Task: estimate the r²SCAN+U result for monoclinic chromium tantalate (space group P2_1/c, monoclinic).
Answer: elastic constant (C11) 348 GPa, elastic constant (C12) 192 GPa, elastic constant (C13) 146 GPa, elastic constant (C22) 307 GPa, elastic constant (C23) 174 GPa and elastic constant (C33) 410 GPa

Q: What does r²SCAN give for Lu3AlO6 (space group Cmc21)?
A: The elastic constant (C44) is 68.7 GPa, the elastic constant (C55) is 61.4 GPa and the elastic constant (C66) is 56.7 GPa.